DFT results

Within HSE, niobium incorporated on the zirconium sublattice (site 1 of 2) in orthorhombic Zr2TiSiO8 (Cmm2, No. 35) (site fraction 1/8) is found to have a lattice constant a of 6.472 Å, a lattice constant b of 6.549 Å, a lattice constant c of 6.074 Å, a mean distance from the doped site to its 6 nearest neighbours of 1.999 Å and a change in volume per atom of -0.574 %.